Crystal; Space group; Case; Functional; Remark; Result
F⁻ attack on a Si(OSiH3)(OH)2-OSiH3 cluster representing SiO2 with Si–O bond rupture in aqueous medium; -; 6 extra explicit H2O, [etchant] = 1 M, associative pathway; LC-ωPBE-D3(BJ)/SMD//B3LYP-D4; "this method missed its lab check; the change with temperature is unreliable"; log10 of the pseudo-first-order Eyring rate constant per bond in s⁻¹ at 80 °C and 1 mol/L etchant 1.0
Hf0.75Zr0.25O2 (Pca2₁) doped with Ti at 3.12% of the cation sublattice; -; no applied stress, one SQS realization with cell contents Hf23Zr8TiO64; r2SCAN+rVV10; -; "mean atomic charge of Ti from Bader analysis 2.36 e; mean atomic charge of Hf from Bader analysis 2.73 e; mean atomic charge of Zr from Bader analysis 2.69 e; mean atomic charge of O from Bader analysis -1.36 e"
an O vacancy with added H near the interface of Al2O3 on As-terminated In0.5Ga0.5As(001); -; 5.2 Å into the amorphous Al2O3 from interface 1, the upper As-terminated (001) face of In0.5Ga0.5As against Al2O3; r2SCAN; "one site in one model; a lower structure may be missing; not checked against measurements"; "E_bind(H) referenced to H interstitial 5.0 Å deep in a-Al2O3, E_F = E_V of In0.5Ga0.5As, positive for binding 0.75 eV; E_bind(H) referenced to H interstitial 5.0 Å deep in a-Al2O3, E_F = (E_V + E_C)/2 of In0.5Ga0.5As, positive for binding 0.75 eV; E_bind(H) referenced to H interstitial 5.0 Å deep in a-Al2O3, E_F = E_C of In0.5Ga0.5As, positive for binding 0.75 eV"
Si(CH3)(OH)2–OSiH3 + F⁻(aq) (Si–O cleavage, low-k OSG cluster model); -; 4 extra explicit H2O, [etchant] = 1 M, associative pathway; PBE0-D3(BJ)/SMD//B3LYP-D4; "this method missed its lab check; the change with temperature is unreliable"; log10 of the pseudo-first-order Eyring rate constant per bond in s⁻¹ at 80 °C and 1 mol/L etchant 1.8
amorphous indium zinc oxide with an atomic In:Zn ratio of 1:3; -; "O atom (bonded to 1 In and 3 Zn; 2.79 Å from the defect) at interstitial H (charge +1; as a hydroxyl; nearest metals Zn at 2.4 Å, Zn at 2.4 Å, Zn at 2.6 Å, Zn at 2.6 Å and In at 2.6 Å)"; LAK on r2SCAN geometries; "such values missed their lab check; a learned potential made the glass"; C_Q (e²qQ/h) of ¹⁷O -1.52 MHz
the reaction Si3H8* → SiH3SiH2SiH2* + H* on Si-terminated CoSi2(111) precovered with 2.7 Me-amd per nm²; -; 1.49 nm² cell, Me-amd: N,N'-dimethylacetamidinate; harmonic transition-state theory on r2SCAN+rVV10//rev-vdW-DF2; "the same calculation in rev-vdW-DF2 missed its lab check on clean surfaces' barriers; the layer rearranges into a lower form than its reference; the layer has a lower arrangement that the search missed"; log10 of the reverse rate coefficient in s⁻¹ per surface site at 300 °C, for unit coverages of the reacting species -0.8
zincblende aluminum phosphide; -; Ta(Al), net charge +2 e; r2SCAN + T-matrix; "not checked against measurements; the defect's scattering is probably a little low; a charged defect's resonance can depend on the cell's size"; minimum resonant phonon-scattering frequency, sharp or broad, from the phase shifts δ(ω) 2.3 THz
monoclinic HfO2; P21/c; Al on Hf's site next to W on Hf's site, charge -2, spin 3/2, about C1 symmetry, nucleus: Hf with 7 O at 1.99 to 2.29 Å, 3.83 Å from the atom with the most spin; HSE06; "hardly checked against measurements for such a metal; the isotropic part lacks core polarization"; "Hf-177 isotropic HFCC 5.61 MHz; dipolar ¹⁷⁷Hf hyperfine coupling constant T (A∥ = a_iso + 2T) -0.34 MHz"
alpha-quartz GeO2; P3121; N on O's site next to N on O's site, in its lowest form at each charge; HSE06; "the supercell may bias an open shell's anisotropy; not checked against measurements"; "ε(+1/0) − E_VBM at ΔV/V = -1.5% (hydrostatic) 3.137 eV; ε(+1/0) − E_VBM at ΔV/V = +1.5% (hydrostatic) 3.113 eV; (+1/0) charge transition level above the VBM at -2% biaxial strain in the (001) plane 3.147 eV; (+1/0) charge transition level above the VBM at +2% biaxial strain in the (001) plane 3.083 eV; Fermi level above E_V at which the stable charge state changes between +1 and 0, for the lowest-energy defect orientation at -1% strain under uniaxial stress along [100] 3.130 eV; Fermi level above E_V at which the stable charge state changes between +1 and 0, for the lowest-energy defect orientation at +1% strain under uniaxial stress along [100] 3.108 eV"
gaseous Rh(PH2)Cl2; -; -; PW6B95-D3(BJ)//ωB97X-D3(BJ); the singlet is spin-contaminated, so the true gap may be twice this; singlet–triplet splitting E(S) − E(T) 14.3 kJ/mol
reaction CoCp2(g) + 2 SiHCl3(g) + H2(g) → CoSi(s) + SiCl4(g) + 2 CpH(g) + 2 HCl(g); -; -; rev-vdW-DF2; this method missed its lab check, putting depositions too far uphill; "electronic energy of reaction -0.09 eV; Gibbs free energy of reaction at 200 °C and 1 bar partial pressure of each gas -0.58 eV; Gibbs free energy of reaction at 300 °C and 1 bar partial pressure of each gas -0.71 eV; Gibbs free energy of reaction at 400 °C and 1 bar partial pressure of each gas -0.83 eV"
baddeleyite (zirconia); -; Si(Zr), neutral, Si relaxed off-center, directionally averaged; r2SCAN + T-matrix and Boltzmann transport; "this method missed its lab check; the host's anharmonic force constants fit less well than usual"; "lattice thermal conductivity at 300 K for a defect concentration of 1 × 10¹⁷ cm⁻³ 10.8 W m-1 K-1; k_L (300 K, defect conc. 1e18 cm⁻³) 10.7 W m-1 K-1; 300 K lattice thermal conductivity at a defect density of 1E19 cm-3 10.5 W m-1 K-1; κ_L at 300 K with 1 × 10²⁰ defects/cm³ 8.58 W m-1 K-1; κ_ph (T = 300 K, n_def = 1 × 10²¹ cm⁻³) 4.61 W m-1 K-1"
C-for-Si substitution at the CSL interface of tetragonal MoSi2(110) and WC-type TaN(0001) (N-terminated); -; Si replaced by a solute atom 1.3 Å from the interface, coverage one solute per 0.71 nm², 4 and 9 surface cells matched, relative rotation 0.1°, TaN strained 2.8% and 2.5%; r2SCAN; "not checked against measurements; an idealized interface, with no sites tried inside the TaN; the solute relaxes over 1 Å off that site"; segregation energy relative to a substitutional site in bulk MoSi2 (negative = favorable segregation) -1.78 eV
HfS2, P-3m1 phase, with 11.1% of Hf replaced by Re (1.7 × 10^21 cm^-3); -; layered bulk, neutral dopants in a periodic supercell, undoped r2SCAN+rVV10 lattice parameters, without SOC; HSE06 on r2SCAN+rVV10 geometries; not checked against measurements; "change in VBM energy due to doping, with the host atom cores as reference 0.001 eV; VBM spectral weight 99 %; rhenium character of the valence band edge 0.3 %; valence band edge spin splitting (minority minus majority) 0.045 eV; E_C(doped) − E_C(undoped) with the host cores aligned 0.002 eV; unfolded spectral weight of the conduction band minimum 76 %"
cubic yttrium oxide; -; Si(Y)–N(O) pair, q = +2, point group C1; HSE06 at r2SCAN's lattice; -; "⟨d(Si–O)⟩ over 3 O neighbors of the defect Si 1.676 Å; length of the defect's N-O bond 1.559 Å"
wurtzite-structure ZnS with 25% of its cation sites occupied by Mg; -; single-domain, fully relaxed Zn36Mg12S48 supercell, one special quasi-random structure; HSE06; not checked against measurements; "piezoelectric stress constant e33 0.28 C m⁻²; piezoelectric stress constant e31 -0.17 C m⁻²; piezoelectric stress constant e15 -0.13 C m⁻²; effective piezoelectric stress coefficient e31,f of a clamped film -0.27 C m⁻²"
ZrC (zirconium carbide); Fm-3m; Co dissolved, rich limits from the elemental reference phases or the onset of spontaneous vacancy formation, neglecting secondary compound phases; optB86b-vdW on r2SCAN geometries; "the same calculation in r2SCAN missed its lab check; this route is in doubt"; "activation energy for Zr-vacancy-mediated diffusion at equilibrium under Zr-rich conditions, referenced to the most stable site 11.09 eV; equilibrium activation energy Q for diffusion via Zr vacancies in the C-rich limit, measured from its lowest-energy site 8.35 eV"
clean (110) surface of molybdenum; -; band of the antisymmetric Ru-C stretch of CH2 bonded to C and Ru (2 modes per cell) at the reacting site after the step Ru(dmbd)(CO)3 → Ru(dmbd)(CO)2* + CO* (dmbd = 2,3-dimethylbutadiene), simulation cell of 1.1 nm²; r2SCAN+rVV10; "such values missed their lab check in r2SCAN+rVV10; the product may have lower forms"; "harmonic vibrational frequency of the band's lowest mode 337 cm^-1; maximum harmonic wavenumber among the band's modes 347 cm^-1"
AlN(0001) with a 3:4 ratio of adsorbed F to top-layer Al; -; "surface F atom (bonded to Al; level with the adsorbate-free surface's top heavy atom; one of 3 alike) beside intact adsorbed EtOH, coverage 1.00 × 10¹⁴ cm⁻²"; HSE06 ΔSCF on r2SCAN+rVV10 geometries; "its lab check passed, but had no case like this; the slab has an unscreened polarization field; the slab's own field lowers the top's lines by roughly 0.55 eV against the substrate's; a bond of the surface opens"; E_B(F 1s) (adsorbate-free surface E_vac = 0, calibrated to one experimental line) 690.53 eV
zincite (zinc oxide); -; P(O), spin state with total moment 1 μB for defect charge +4 and 0 μB for defect charge +3; DD-r2SCAN + one-dimensional multiphonon theory with HSE06 coupling; "it has rearranged away from the named sites; one charge is never the lowest (negative U); the same atoms are lower as another defect; an unsure charge correction; one vibration describes it poorly; the repulsion is overstated; such values missed their lab check badly, and real capture can be far faster"; direct multiphonon hole capture cross-section at 300 K, charge state +3 5.8e-23 cm²
an adlayer of CH3C on Ir(100); -; 1.19 nm² cell; RPBE//rev-vdW-DF2; -; "adsorbate formation energy averaged over the layer, 0.8 nm⁻², with chemical potentials set by CH4(g) and H2(g) 1.32 eV; adsorbate formation energy averaged over the layer, 3.4 nm⁻², with chemical potentials set by CH4(g) and H2(g) 1.33 eV; adsorbate formation energy averaged over the layer, 5.0 nm⁻², with chemical potentials set by CH4(g) and H2(g) 1.47 eV; adsorbate formation energy averaged over the layer, 6.7 nm⁻², with chemical potentials set by CH4(g) and H2(g) 1.55 eV; adsorbate formation energy averaged over the layer, 7.6 nm⁻², with chemical potentials set by CH4(g) and H2(g) 1.74 eV; adsorbate formation energy averaged over the layer, 8.4 nm⁻², with chemical potentials set by CH4(g) and H2(g) 1.91 eV"
the reaction Si3H8* → SiH3SiH2* + SiH3* on Si-terminated NbSi2(10-12) precovered with 6.5 Br per nm²; -; 1.53 nm² cell; RPBE//rev-vdW-DF2; "the surface itself rearranges; an adsorbed state may be short-lived; the layer rearranges into a higher form than its reference, and a lower one may exist; only an estimate, as no saddle converged; the reactant is unbound in this method, so this means little"; reaction barrier measured from the adsorbed reactant 3.50 eV
silicon (100) surface in the 2×1 reconstruction with one chlorine atom bonded to each dimer atom; -; "F atom (bonded to Si of the surface; 1.4 Å below the adsorbate-free surface's top heavy atom) of reacted SF4 (split into F2S (with no bond to the surface) and 2 × F (on Si)), coverage 0.85 × 10¹⁴ cm⁻²"; PBEsol ΔSCF on r2SCAN+rVV10 geometries; "not checked against measurements; other products may be lower"; F 1s chemical shift referenced to gas-phase SF4, mean of 4 F bonded to S -2.47 eV
gaseous CrH2; -; name: chromium dihydride; G0W0@ωB97X-D3(BJ)//ωB97X-D3(BJ); not checked against measurements; ionization energy of occupied level 7, counted from the highest, degenerate levels grouped 11.2 eV